Q: What does r²SCAN+rVV10 give for vanadium(III) oxyfluoride (P2_1/c)?
A: The maximum magnetic moment on an individual atom is 1.52 μ_B, the magnetic polarization J is 0.00 T and the E(lowest non-FM order) − E(FM) is -19 meV per magnetic atom.

Q: What does r2SCAN give for AgKPO4 (C2/c)?
A: The crystal density is 4.02 g/cm³, the decomposition energy (negative if stable) is 69 meV per atom and the E_coh is 4.39 eV/atom.

Task: estimate the r2SCAN result for ScPbO2F (Imma).
Answer: magnetization M 0.00 Bohr magnetons per atom

Task: estimate the r2SCAN result for potassium chromite (I-42d).
Answer: crystal density 3.40 g/cm³, decomposition energy (negative if stable) 220 meV per atom and E_coh 4.43 eV/atom

Q: What does r2SCAN give for NaYZrS4 (Imma)?
A: The E_form is -1.96 eV/atom.

Task: estimate the r2SCAN result for Y2NiIr6 (R-3m).
Answer: compression modulus 229 GPa

Q: What does HSE06 give for lutetium(III) telluride (Fddd)?
A: The calculated minimum vertical gap between the valence and conduction bands is 1.11 eV.

Task: estimate the r2SCAN result for PtTmGe2 (Immm).
Answer: mean atomic volume 18.9 Å³/atom

Task: estimate the r2SCAN result for Cu3Y3O7 (Cm).
Answer: crystal density 5.09 g/cm³, decomposition energy (negative if stable) 67 meV per atom and E_coh 5.84 eV/atom

Task: estimate the HSEsol result for Li3TlO3 (P21/c).
Answer: mean atomic volume 10.0 Å³/atom

Q: What does r2SCAN give for Pb2HgRuTh2 (P6_3mc)?
A: The mean atomic volume is 27.8 Å³/atom.

Task: estimate the r2SCAN result for Sn6PtLa2 (Cmmm).
Answer: mean atomic volume 27.5 Å³/atom